Simulation summary

Within GGA-PBE, a two-dimensional (2D) nanosheet of Sn4Te5SSe2 (remark: doubtful: it includes the strain energy of another functional's geometry) is found to have an E_mix (reference: Sn2S3Se and Sn2Te3Se sheets of the same type) of 12.29 meV atom⁻¹.